crystal & symmetry & theory & result \\
\hline
VAgO3 & No. 80 & r2SCAN+U & E_form -1.61 eV/atom \\
Cd5S4Cl2 & No. 8 & r2SCAN+rVV10 & density ρ 4.43 g/cm³; E_compound − E_competing phases 59 meV/atom; cohesive energy 2.86 eV/atom \\
MnCuCs2F6 & No. 139 & r2SCAN+U & E_form -2.67 eV/atom \\
Al3SiO6F & R3m & r2SCAN & density ρ 3.22 g/cm³; E_compound − E_competing phases 224 meV/atom; cohesive energy 6.13 eV/atom \\
Be4CrTi & No. 164 & r2SCAN & shear modulus μ 136 GPa; Young's modulus E 296 GPa \\
SrMn2O4 & Ama2 & PBE+U & net spin moment 0.00 μB/atom \\
Cs2YInH6 & Fm-3m & r2SCAN & atomic volume 21.4 Å³/atom \\
ZnI2O6 & No. 4 & r2SCAN+rVV10 & net spin moment 0.00 μB/atom \\
Zn5PtNi2 & No. 139 & r2SCAN & atomic volume 12.8 Å³/atom \\
AlNi4Mn3 & No. 123 & r2SCAN & E_form -0.38 eV/atom \\
Tl2OsF6 & C2/m & r2SCAN & density ρ 7.99 g/cm³; E_compound − E_competing phases 5 meV/atom; cohesive energy 3.94 eV/atom \\
Cd6Hg4S9 & No. 5 & r2SCAN & E_form -0.56 eV/atom \\